DFT results

We ran r2SCAN meta-GGA on Ag₄SrAs₂ (R-3m) and found that its electronic density of states near the Fermi level (within about 0.2 eV) is 0.081 states/eV per atom.
We ran HSE06 hybrid DFT on FeCo₂Sb (I4/mmm) (remark: doubtful: it relaxed to a cell whose proportions differ from the given one's by over 8%) and found that its theoretical bandgap is 0.00 eV.
We ran r2SCAN meta-GGA on YCu₅Te (P4/mmm) and found that its enthalpy of formation is 0.14 eV atom⁻¹.
We ran r2SCAN meta-GGA on MgZn₂S₃ (Immm) and found that its theoretical direct gap Eg,dir is 1.066 eV.
We ran HISS on Be₂MgCdSe₄ (I-4) and found that its elastic constant C13 is 52.11 GPa, its elastic constant C33 is 82.56 GPa, its elastic constant C44 is 43.16 GPa, its Poisson's ratio (Voigt–Reuss–Hill average) is 0.291, its longitudinal sound velocity vl (polycrystalline) is 4.903 km/s and its polycrystalline shear wave velocity is 2.662 km/s.
We ran SevenNet-l3i5 (machine-learned potential) on NiZnAs (P4/nmm) (remark: without LO-TO splitting) and found that its highest phonon wavenumber at q = 0 (without LO–TO splitting) is 258 cm^-1.
When SnCl₄ (I-42m) is calculated with HSE06+D3, the lowest zone-centre optic mode frequency (negative when imaginary) is 49.82 cm^-1.
We ran DFT (PBEsol) on YWN₃ (Pm) and found that its average volume per atom is 14.9 Å³/atom.
When Ti₅Al₂ (C2/m) (at 6 gigapascals) is calculated with HSE06 hybrid DFT, the average volume per atom is 15.8 Å³/atom.
We ran PET-OMAD-S (machine-learned potential) on AgGaTe₂ (I-42d) and found that its average κL at 300 K is 2.109 W m-1 K-1, its lattice thermal conductivity perpendicular to the c axis at 300 K is 2.162 W m-1 K-1, its c-axis lattice thermal conductivity at 300 K is 2.003 W m-1 K-1 and its average lattice thermal conductivity of the isotopically pure crystal at 300 K is 2.121 W m-1 K-1. Experimentally, it has a thermal conductivity of 1 W/(m K) (chalcopyrite, 300 K).
When IrCu₂Al (F-43m) is calculated with SevenNet-0 (machine-learned potential), the average volume per atom is 13.1 Å³/atom.
When ScZr₄ (I4/m) is calculated with DFT (PBEsol), the elastic constant C33 is 109.9 GPa, the elastic constant C44 is 47.57 GPa, the ħω_p (directional average) is 4.562 eV, the unscreened plasma energy in the basal plane is 4.502 eV, the c-axis Drude plasma frequency is 4.679 eV and the ρ × λ (directional average) is 8.673 10⁻¹⁶ Ω m².
When CsNaAg2Se2 (P-3m1) is calculated with DFT (PBEsol), the lowest zone-centre optic mode frequency (negative when imaginary) is 46.02 cm^-1.
We ran r2SCANh on Sc₂InN₃ (Immm) (ε = +3% along [100], all other strain components zero) and found that its theoretical bandgap is 2.20 eV.
When TiSiO₄ (Cmmm) (under +3% shear between [010] and [001]) is calculated with DFT (PBEsol), the ΔE vs. the undeformed cell is 3.150 meV/atom and the shear stress τ is 3.679 GPa.
We ran DFT (PBEsol) on CdAs2 (I4122) (at 3 GPa) (remark: doubtful) and found that its average linear CTE at 300 K is 3.600 ppm/°C.